beta-OsP4 (P-1), (11-2) surface, ending in 2 P over 3 P, from the bulk band edges by HSE06 -> E_vac − E_VBM 6.09 eV